Calculated properties

Task: estimate the r2SCAN on HSE06 geometries result for the Be_Al-C_N complex in wurtzite aluminum nitride (charge -1, spin 1/2, about C3v symmetry, nucleus: N with 4 Al at 1.88 to 1.93 Å, 3.02 Å from the atom with the most spin, mean of 3 alike) (remark: in a test radical the isotropic part was over 25% off the all-electron value).
Answer: ¹⁴N isotropic hyperfine coupling constant 6.92 MHz and dipolar hyperfine coupling T of ¹⁴N (A∥ = A_iso + 2T) 1.83 MHz

Q: What does HSE give for the Si_B-Si_B complex in h-boron nitride (P6_3/mmc) (at the measured lattice, charge +1, spin 1/2, about C1 symmetry, nucleus: N with 3 B at 1.45 Å, 3.07 Å from the atom with the most spin)?
A: The ¹⁴N isotropic hyperfine coupling constant is 12.9 MHz, the dipolar hyperfine coupling T of ¹⁴N (A∥ = A_iso + 2T) is 3.10 MHz, the ¹⁴N quadrupole coupling constant e²qQ/h is -0.04 MHz, the Voronoi spin population of the atom is 0.070 electrons, the spin-up minus spin-down s occupation in the atom's PAW sphere is 0.005 electrons and the Np↑ − Np↓ in the atom's PAW sphere is 0.036 electrons.